First-principles data

With PBE+rVV10L, we obtain for Fe5Ge2MnSn2 (Cm) (remark: doubtful: it includes the strain energy of another functional's geometry) a ΔEf of -0.07 eV/atom. Calculations on AlFeNi2 (P4/mmm) (in the unit cell of Ni2MnFe) with PW91 yield a calculated band gap Eg of 0.00 eV. In experiments on MnB2 (P6/mmm) at ambient pressure, the ordered moment is 2.6 μB (for Mn, 77 K). Calculations on MnB2 (P6/mmm) (at 20 GPa) with DFT-LDA yield a density of states within about 0.4 eV of the Fermi energy of 0.337 states/eV per atom and a largest local magnetic moment (spin contribution) of 1.763 μ_B. Calculations on CdMgTe2 (P-4m2) (uniaxial [001] strain of -1.6%) with DFT (PBE) (remark: without LO-TO splitting) yield a highest phonon wavenumber at q = 0 (without LO–TO splitting) of 245 cm-1. Calculations on HgO3Zn2 (R3) ((0001)-plane biaxial strain: +1.2%) with DFT (PBEsol) yield a volume per atom of 13.6 Å^3/atom. Calculations on CdMnSe2 (R-3m) with DFT (PBE) yield a net magnetic moment μ of 0.00 μ_B/atom. With vdW-DF-cx, we obtain for HfN3NbZr (P-3m1) a density of states within about 0.4 eV of the Fermi energy of 0.391 states/eV per atom. In experiments on unstrained SiC (β (cubic, diamond-type), F-43m), the band gap is 2.2 eV. Calculations on 3C-SiC (F-43m) (+1% uniaxial strain along [001]) with GW (G0W0@LDA) yield a calculated band gap Eg of 2.22 eV. Calculations on HfO9Pb3Ti2 (P4mm) with SevenNet-l3i5 (machine-learned potential) yield a K0 of 57 GPa. Calculations on a nanosheet of Br2CuLi (in-plane uniaxial ε = -0.5%, ⊥ shortest lattice translation) with HSE06+D3(BJ) yield a calculated smallest direct gap of 4.058 eV. With PET-MAD-S 1.6 (machine-learned potential), we obtain for CHfMo5N5 (P3m1) ((0001)-plane biaxial strain: -1.5%) a volume per atom of 10.2 Å^3/atom. With r2SCAN meta-GGA, we obtain for GaIn3Se2Te2 (C2) (uniaxial [001] strain of -2.4%) a calculated smallest direct gap of 0.582 eV. Calculations on a nanosheet of I2Zr with DFT-LDA yield a calculated smallest direct gap of 0.539 eV. With SevenNet-0 (machine-learned potential), we obtain for rhodplumsite (Pb2Rh3S2) a volume per atom of 19.7 Å^3/atom. With DFT (PBE), we obtain for CoNi2PtSi4 (P2_1/m) (under biaxial strain of +1.6% in the (001) plane, other dimensions fixed) a density of states within about 0.4 eV of the Fermi energy of 0.319 states/eV per atom, a strain energy of 8.009 meV/atom and an average in-plane stress (tensile positive) of 6.061 GPa. Calculations on In2PSb (P4mm) with PBE+D3(BJ) yield a ρ of 6.433 g/cm^3, a mean nearest-neighbor separation of 2.792 Å, an a-axis lattice constant of 4.646 Å, a cell parameter along the c axis of 4.573 Å and a ⟨d⟩ from the P site to its 4 NNs of 2.734 Å. With DFT (PBE), we obtain for F4MgNi (Cmmm) a ΔEf of -2.64 eV/atom. Calculations on AlGaNSb (Pc) (+1.5% axial strain along [001] at fixed cross-section) with LAK yield a density of states within about 0.4 eV of the Fermi energy of 0.065 states/eV per atom. As measured, CMo (phase not stated) has a formation enthalpy of -2 kcal/mol (298 K). Calculations on CMo (P6_3/mmc) with DFT-LDA (remark: doubtful: it includes the strain energy of another functional's geometry) yield a ΔEf of 0.00 eV/atom. Calculations on CdGe2I6 (P-3m1) (strained +0.75% in shear between [11-20] and [1-100]) with rev-vdW-DF2 yield a mean nearest-neighbor separation of 3.013 Å, a shortest bond length from Cd to its first coordination sphere of 3.003 Å and a maximum first-shell Cd–neighbour separation r_max of 3.013 Å. Calculations on Si6CSn5 (Cm) with DFT (PBE) yield a calculated band gap Eg of 0.00 eV. With HSE06@PBE, we obtain for Al4GaP5 (Imm2) (in the unit cell of GaAl4As5) a calculated band gap Eg of 2.46 eV. Calculations on GaHf6Pb (Pm-3) with LDA (VWN) yield a density of states within about 0.2 eV of the Fermi energy of 1.055 states/eV per atom. Calculations on CrP (P6_3/mmc) (in the unit cell of CrAs) with r2SCAN meta-GGA yield a net magnetic moment μ of 1.40 μ_B/atom.